Simulation summary

| Compound | Symmetry | Method | Result |
|---|---|---|---|
| Pd15Sb4Y | P4/mmm, no. 123 | r²SCAN | bare conduction-electron plasma energy E_p 3.09 eV; lowest principal unscreened plasma frequency 1.72 eV; lowest plasmon energy 13.30 eV; Q_LSP (−ε′/ε″) at 633 nm 0.16; solar-weighted absorptance of an optically thick sample 40 %; daylight transmittance of a 10 nm film 18 % |
| Si3Y3Zn2 | Cmcm, no. 63 | r²SCAN | bare conduction-electron plasma energy E_p 2.76 eV; lowest principal unscreened plasma frequency 2.42 eV; lowest plasmon energy 14.94 eV; solar-weighted absorptance of an optically thick sample 50 %; daylight transmittance of a 10 nm film 27 %; width of the energy range where the principal components of Re ε differ in sign 0.00 eV |
| Mo7Ti | P4/mmm, no. 123 | r²SCAN | bare conduction-electron plasma energy E_p 6.71 eV; lowest principal unscreened plasma frequency 6.66 eV; lowest plasmon energy 11.17 eV; Q_LSP (−ε′/ε″) at 633 nm 0.14; solar-weighted absorptance of an optically thick sample 33 %; daylight transmittance of a 10 nm film 15 % |
| Ba2InPt4Sn3 | P-4m2, no. 115 | r²SCAN | bare conduction-electron plasma energy E_p 4.11 eV; lowest principal unscreened plasma frequency 3.23 eV; lowest plasmon energy 11.59 eV; Q_LSP (−ε′/ε″) at 633 nm 0.51; solar-weighted absorptance of an optically thick sample 38 %; daylight transmittance of a 10 nm film 35 % |
| Ga4Ir2NiSr | R-3m, no. 166 | r²SCAN | bare conduction-electron plasma energy E_p 4.57 eV; lowest principal unscreened plasma frequency 1.83 eV; lowest plasmon energy 15.09 eV; Q_LSP (−ε′/ε″) at 633 nm 0.38; solar-weighted absorptance of an optically thick sample 42 %; daylight transmittance of a 10 nm film 33 % |
| AgCa2Pt | Fm-3m, no. 225 | r²SCAN | bare conduction-electron plasma energy E_p 5.35 eV; lowest plasmon energy 9.99 eV; Q_LSP (−ε′/ε″) at 633 nm 0.92; solar-weighted absorptance of an optically thick sample 37 %; daylight transmittance of a 10 nm film 44 %; mean interband ε″ (800–2500 nm) 18 |
| As4Pd4Y3 | Immm, no. 71 | r²SCAN | bare conduction-electron plasma energy E_p 2.79 eV; lowest principal unscreened plasma frequency 1.93 eV; lowest plasmon energy 14.37 eV; solar-weighted absorptance of an optically thick sample 54 %; daylight transmittance of a 10 nm film 28 %; width of the energy range where the principal components of Re ε differ in sign 0.00 eV |
| La2PtAuGe4 | Amm2 | r²SCAN | bare conduction-electron plasma energy E_p 3.39 eV; lowest principal unscreened plasma frequency 2.49 eV; lowest plasmon energy 13.22 eV; solar-weighted absorptance of an optically thick sample 42 %; daylight transmittance of a 10 nm film 26 %; width of the energy range where the principal components of Re ε differ in sign 0.00 eV |
| Hf4GaAl | P4/mcc | r²SCAN | bare conduction-electron plasma energy E_p 3.75 eV; lowest principal unscreened plasma frequency 3.08 eV; lowest plasmon energy 16.43 eV; solar-weighted absorptance of an optically thick sample 46 %; daylight transmittance of a 10 nm film 31 %; width of the energy range where the principal components of Re ε differ in sign 0.00 eV |
| IrMoRh4 | Cmmm, no. 65 | r²SCAN | bare conduction-electron plasma energy E_p 5.60 eV; lowest principal unscreened plasma frequency 4.79 eV; lowest plasmon energy 9.65 eV; Q_LSP (−ε′/ε″) at 633 nm 0.53; solar-weighted absorptance of an optically thick sample 24 %; daylight transmittance of a 10 nm film 8 % |
| Au6Zn5Zr | Cmmm, no. 65 | r²SCAN | bare conduction-electron plasma energy E_p 5.24 eV; lowest principal unscreened plasma frequency 3.99 eV; lowest plasmon energy 11.65 eV; Q_LSP (−ε′/ε″) at 633 nm 0.47; solar-weighted absorptance of an optically thick sample 29 %; daylight transmittance of a 10 nm film 17 % |
| AuCu3Sr4 | Pmm2, no. 25 | r²SCAN | bare conduction-electron plasma energy E_p 3.99 eV; lowest principal unscreened plasma frequency 2.95 eV; lowest plasmon energy 5.30 eV; Q_LSP (−ε′/ε″) at 633 nm 0.57; solar-weighted absorptance of an optically thick sample 39 %; daylight transmittance of a 10 nm film 42 % |